DFT results

According to HSE06 hybrid DFT, tetragonal LaMnPtGe$_2$ in No. 119 ((001) plane strained biaxially by -3%) has a D(E) averaged from about 0.4 eV below to about 0.4 eV above E$_F$ of 0.245 states/eV per atom and a max. atomic spin moment m$_s$ of 4.130 Bohr magnetons.
At the DFT (PBEsol) level, LaRe2B2 in I4/mmm shows a volume per atom of 16.7 Å^3/atom.
At the r²SCAN+D3(BJ) level, C12H8AgN5O3 in C2 shows a computed minimum direct band gap of 1.918 eV.
According to r2SCAN meta-GGA, Ca8BiSbTe4Br2 in C222 has an average electron effective mass of 0.35 m_0.
At the PET-OMAD-S (machine-learned potential) level, orthorhombic Na$_4$Si$_3$Ge in No. 25 ((010) plane strained biaxially by -0.5%) shows a volume per atom of 23.4 Å^3/atom.
Experimentally, ZnS (F-43m) has a band gap of 3.54 eV (β, 300 K). According to HISS, zinc-blende ZnS in F-43m has a computed energy band gap of 3.93 eV.
At the WC level, monoclinic Ni$_2$AuAgSb$_4$ in No. 10 shows a volume per atom of 20.1 Å^3/atom.
According to r2SCAN meta-GGA, hexagonal Mg$_2$NiAl in No. 194 (under uniaxial strain of +1.5% in the [1$\bar{1}$00] direction, other dimensions fixed) has an avg. NN distance r$_{NN}$ of 2.644 Å, a minimum first-shell coordination distance d$_{min}$ of Ni of 2.460 Å and a longest center-to-vertex distance in the Ni coordination polyhedron of 2.487 Å.
According to PBEsol+DMFT, HfWVTe6 in P3m1 has a largest lasting magnetic moment of any d shell in the paramagnetic regime of 1.417 Bohr magnetons, a largest instantaneous d-electron local moment of 2.297 Bohr magnetons and an effective mass enhancement of 1.858.
According to PET-OMat-S (machine-learned potential), HgGe2SnTe4 in Cmmm (remark: without LO-TO splitting) has a highest Γ-point phonon frequency of 135 cm⁻¹.
At the DFT (PBEsol) level, orthorhombic GaIn$_3$P$_2$Sb$_2$ in No. 38 shows a volume per atom of 28.3 Å^3/atom.
At the DFT-LDA level, Hf3In2 in R-3m (at 0.5 GPa) shows a D(E) averaged from about 0.2 eV below to about 0.2 eV above E$_F$ of 0.943 states/eV per atom.
According to HISS, monoclinic Sc$_4$SbTe$_4$ in No. 12 (uniaxial strain ε = +1% along [001]) has a D(E) averaged from about 0.2 eV below to about 0.2 eV above E$_F$ of 0.249 states/eV per atom, a strain energy of 0.563 meV atom⁻¹ and a uniaxial stress (tension positive) of 0.638 GPa.
According to PET-MAD-S 1.6 (machine-learned potential), monoclinic InAl$_4$BN$_6$ in No. 8 has a ΔE$_f$ of -1.05 eV per atom.
According to DFT (PBEsol), tetragonal VAu$_6$Zn in No. 123 has a volume per atom of 16.6 Å^3/atom.
According to WC, TaNb2Ni2Al7 in Cm (+3% uniaxial strain along [010]) has a D(E) averaged from about 0.4 eV below to about 0.4 eV above E$_F$ of 0.630 states/eV per atom.
At the BEEF-vdW level, hexagonal Co$_3$Ru in No. 187 shows a magnetization M of 1.10 μB/atom.
According to r2SCAN meta-GGA, AuOF in C2/m has a ΔE$_f$ of -0.25 eV per atom.
According to PET-OMat-S (machine-learned potential), TiTa2Ge6 in C222 has a bulk modulus of 139 GPa.
At the DFT (PBEsol) level, monoclinic HfNbCrN$_3$ in No. 5 shows a D(E) averaged from about 0.4 eV below to about 0.4 eV above E$_F$ of 0.465 states/eV per atom, a spin polarization near the Fermi level of 9.17 % and a max. atomic spin moment m$_s$ of 2.007 Bohr magnetons.
At the DFT (PBEsol) level, tetragonal CoAu$_4$Ni$_2$Cu in No. 99 shows a D(E) averaged from about 0.2 eV below to about 0.2 eV above E$_F$ of 1.016 states/eV per atom, a spin polarization near the Fermi level of -46.65 %, a Hill shear modulus of 47.66 GPa, a VRH Young's modulus of 131.9 GPa, a C$_{11}$ of 229.8 GPa and a C$_{12}$ of 166.1 GPa.
At the PET-OMat-S (machine-learned potential) level, cubic MnNiSn in No. 216 shows a lowest zone-center optical phonon frequency (negative if imaginary) of 174.1 cm⁻¹.
At the HSE06 hybrid DFT level, orthorhombic Ca$_2$Al$_3$Ga$_5$ in No. 21 shows a computed energy band gap of 0.00 eV.
At the MACE-MPA-0 (machine-learned potential) level, AlGa2NAs2 in Imm2 (remark: doubtful: it relaxed to a cell whose proportions differ from the given one's by over 8%; without LO-TO splitting) shows a highest Γ-point phonon frequency of 473 cm⁻¹.